Calculated properties

Task: estimate the TPSS result for In$_{2}$GaN$_{3}$ (indium gallium nitride) (Cm, monoclinic).
Answer: computed band gap E$_{g}$ 0.0 eV